Calculated properties

Within RPBE ΔSCF on r²SCAN+rVV10 geometries, an Al atom (bonded to C and Cl, and to 3 Co of the surface) of intact adsorbed AlMe2Cl on clean Co(0001) (adsorbed at a surface density of 1.19 × 10¹⁴ per cm²) (remark: not checked against measurements; partly dissociated, with a bond stretched by over 18%; at best metastable, as a reacted form is lower) is found to have a core-level Al 2p3/2 binding-energy shift (relative to Al bonded to 2 C and Cl in gaseous AlMe2Cl, after adding the adsorbate-free surface's work function) of -2.41 eV. Within HSE06 ΔSCF on r²SCAN+rVV10 geometries, a surface Al atom (bonded to 3 N, and to O of the adsorbate; level with the adsorbate-free surface's top heavy atom; Al-N 1.87 to 1.90 Å, Al-adsorbate O 1.88 Å; one of 3 alike) beside intact adsorbed W(CO)6 on bare AlN(10-10) surface (adsorbed at a surface density of 1.08 × 10¹⁴ per cm²) (remark: its lab check passed, but had no case like this; at best metastable, as a reacted form is lower; a bond of the surface opens) is found to have a core-level Al 2p3/2 binding-energy shift (relative to the substrate's own line) of 1.37 eV. An Al atom (in C4H10AlO4; bonded to O and C, and to 3 O of the surface) of the adsorbed product of the step O-AlMe(OiPr)* + O3 → O-AlMe(OCMe2-OOOH)* (earlier: AlMe2(OiPr) monomer binds at O-H and loses Me as CH4) on hydroxylated alpha-phase Al₂O₃ (0001) with 15.3 × 10¹⁴ bridging OH groups per cm² (adsorbed at a surface density of 0.73 × 10¹⁴ per cm²) was studied in HSE06 ΔSCF on r²SCAN+rVV10 geometries (remark: its lab check passed, but had no case like this; the product may have lower forms), where its core-level Al 2p3/2 binding-energy shift (relative to the substrate's own line) equals 0.15 eV. Within PBEsol ΔSCF on r²SCAN+rVV10 geometries, an Al atom (in C4H10AlO; bonded to O and C, and to 2 Ir of the surface) of the adsorbed product of the step AlMe2(OiPr) → AlMe(OiPr)* + Me* on clean Ir(111) (adsorbed at a surface density of 0.98 × 10¹⁴ per cm²) (remark: not checked against measurements; the product may have lower forms) is found to have a core-level Al 2p3/2 binding-energy shift (relative to Al bonded to O and 2 C in gaseous AlMe2(OiPr), after adding the adsorbate-free surface's work function) of -1.27 eV. Within RPBE ΔSCF on r²SCAN+rVV10 geometries, an Al atom (in C2H6Al; bonded to 2 C, and to 3 Pd of the surface) of the adsorbed product of the step AlMe3 → AlMe2* + Me* on clean Pd(111) (adsorbed at a surface density of 0.95 × 10¹⁴ per cm²) (remark: not checked against measurements; the product may have lower forms) is found to have a core-level Al 2p3/2 binding-energy shift (relative to Al bonded to 3 C in gaseous AlMe3, after adding the adsorbate-free surface's work function) of -1.57 eV. An Al atom (bonded to 4 Cl; one of 2 alike) of gaseous aluminium trichloride dimer (Al2Cl6) (isolated gas-phase molecule) was studied in all-electron r²SCAN ΔSCF on r²SCAN+rVV10 geometries (remark: its lab check passed, but lacked some of these elements), where its core-level Al 2p3/2 binding-energy shift (relative to Al bonded to 3 Cl in gaseous AlCl3) equals -0.07 eV. An Al atom (in C2H6Al; bonded to 2 C, and to 2 N of the surface) of the adsorbed product of the step N-H* + AlMe3 → N-AlMe2* + CH4 on TiN(111) with NH adsorbed at 100% of the lattice positions that the next N atoms would occupy (adsorbed at a surface density of 1.08 × 10¹⁴ per cm²) was studied in PBEsol ΔSCF on r²SCAN+rVV10 geometries (remark: not checked against measurements; an idealized termination; the product may have lower forms), where its core-level Al 2p3/2 binding-energy shift (relative to Al bonded to 3 C in gaseous AlMe3, after adding the adsorbate-free surface's work function) equals -3.84 eV. Within r²SCAN ΔSCF on r²SCAN+rVV10 geometries, an Al atom (in C2H6Al; bonded to 2 C, and to 2 Cl of the surface) of reacted AlMe3 (split into C2H6AlCl (with Cl from the slab, on Cl) and CH3 (on Si)) on Si0.5Ge0.5(100)-(2×1), with one Cl on each dimer atom (coverage 0.82 per nm²) (remark: not checked against measurements; one random arrangement of the alloy; other products may be lower) is found to have a core-level Al 2p3/2 binding-energy shift (relative to Al bonded to 3 C in gaseous AlMe3) of -0.40 eV, an initial-state part of the Al 2p3/2 shift (relative to Al bonded to 3 C in gaseous AlMe3) of 1.30 eV and a final-state (screening) part of the Al 2p3/2 shift (relative to Al bonded to 3 C in gaseous AlMe3) of -1.70 eV.